DFT results

We ran r2SCAN+rVV10 on MnGaSe3 (C2/m) and found that its heat of formation is -0.66 eV atom⁻¹.

We ran DFT-r2SCAN on ScMgPtAg (#216) and found that its interband contribution to ε_2 at 3 eV is 7.9 and its interband contribution to ε_2 at 5 eV is 6.3.

We ran r2SCAN+rVV10 shifted to the HSE06 gap on YGaF6 (#12) and found that its photon energy at which the direct absorption coefficient reaches 1 μm⁻¹ is 8.66 eV, its calculated optical absorption onset relative to E_g is 0.14 eV, its photon energy at which the direct absorption coefficient reaches 10 μm⁻¹ is 9.59 eV, its α_dir(589 nm) is 0.00 per μm and its photovoltaic efficiency limit of a 0.5 μm film from direct optical transitions is 0.0 %.

When Rb2TiSe2S (P-1) is calculated with r2SCAN+rVV10, the n-type DOS effective mass is 10 mₑ, the conduction band effective density of states N_c at room temperature is 8e+20 cm⁻³, the ΔE to next CB is 0.73 eV, the m_h* is 4.5 mₑ, the density of states effective mass of holes is 6.3 mₑ and the valence band effective density of states N_v at room temperature is 3.9e+20 cm⁻³.